crystal & symmetry & case & theory & remark & result & expt. \\
\hline
hcp Zn & P63/mmc & - & HSE06 hybrid DFT & - & calculated E_gap 0.00 eV & band gap 0 eV (a metal, no gap) \\
VMo₂Se₄Te₂ & P3m1, no. 156 & using the NbMo₂Se₄Te₂ cell parameters & rev-vdW-DF2 & - & magnetic moment 0.10 μ_B/atom & - \\
C2H7N3O2 & P-1 & at 2 GPa & r²SCAN+D3(BJ) & - & volumetric strain -6.779 % & - \\
LiRhSi2 & P21/m & - & PET-OMat-S (machine-learned potential) & doubtful & min. optical phonon freq. at Γ (imag. as negative) 20.27 cm-1 & - \\
C₈H₇NO₂ & P2₁, no. 4 & - & rVV10 & doubtful & conduction-band effective mass 4.10 m_e & - \\
SrNiYTaO₆ & F-43m, no. 216 & - & SCAN+rVV10 & - & formation energy per atom -2.96 eV atom⁻¹ & - \\
Ta₃Ru & P4/mmm, no. 123 & (001) biaxial strain, ε = +0.75% & r2SCAN meta-GGA & - & volume 17.0 Å³/atom & - \\
CrPd₆In & P4/mmm, no. 123 & ε_[100] = +0.5%, uniaxial & DFT (PBEsol) & - & volume 14.9 Å³/atom & - \\
Nb₂Cu & P6₃/mmc, no. 194 & - & DFT (PBEsol) & - & volume 15.6 Å³/atom & - \\
Ba3CdO4 & Cmmm & on the lattice of Ba3SrO4 & revM11 & - & calculated Eg (direct) 8.152 eV & - \\
Ni4Pd3 & I4/mmm & on the lattice of Ni4Ag3 & DFT-LDA & - & magnetic moment 0.49 μ_B/atom & - \\
Ti₅Ni₄Al & P4/mmm, no. 123 & - & MACE-MPA-0 (machine-learned potential) & - & bulk modulus K 136 GPa & - \\
NaCaIrH₆ & P4₂/mmc, no. 131 & - & RPA@r²SCAN & - & energy relative to the F-43m ordering 5.575 meV per atom & - \\
Ta₆ZrRu & I4/mmm, no. 139 & - & r2SCAN meta-GGA & - & electronic DOS in a window of about ±0.2 eV centered on the Fermi energy 0.924 states/eV per atom & - \\
CaHfN₂ & Imma, no. 74 & C2/m atomic arrangement & r2SCAN meta-GGA & - & electronic DOS in a window of about ±0.4 eV centered on the Fermi energy 0.073 states/eV per atom; energy relative to the R-3m ordering 176.9 meV per atom & - \\
Sr₂Cu₃O₅ & Immm, no. 71 & - & DFT (PBEsol) & - & volume 12.2 Å³/atom & - \\